We ran r²SCAN+U on OsFeSrO₆ (space group P312) and found that its states at the Fermi level per eV per atom of its element (Sr 4d) is 0.035, its states at the Fermi level per eV per atom of its element (Fe 3d) is 0.21, its states at the Fermi level per eV per atom of its element (Os 5d) is 1.00 and its states at the Fermi level per eV per atom of its element (O 2p) is 0.15.
We ran r²SCAN+rVV10 on ordered Ba₀.₅Sr₀.₅AuBi (space group P3̄m1) and found that its states at the Fermi level per eV per atom of its element (Ba 5d) is 0.025, its states at the Fermi level per eV per atom of its element (Sr 4d) is 0.020, its states at the Fermi level per eV per atom of its element (Au 5d) is 0.012, its states at the Fermi level per eV per atom of its element (Bi 6s) is 0.005 and its states at the Fermi level per eV per atom of its element (Bi 6p) is 0.050.
When SrCo2Sb2 (space group I4/mmm) is calculated with r2SCAN meta-GGA, the states at the Fermi level per eV per atom of its element (Sr 4d) is 0.25, the states at the Fermi level per eV per atom of its element (Co 3d) is 0.65, the states at the Fermi level per eV per atom of its element (Sb 5s) is 0.029 and the states at the Fermi level per eV per atom of its element (Sb 5p) is 0.22.
We ran r2SCAN meta-GGA on Al₄CoLa (space group Pmma) and found that its states at the Fermi level per eV per atom of its element (La 5d) is 0.42, its states at the Fermi level per eV per atom of its element (La 4f) is 0.039, its states at the Fermi level per eV per atom of its element (Co 3d) is 0.30 and its states at the Fermi level per eV per atom of its element (Al 3p) is 0.080.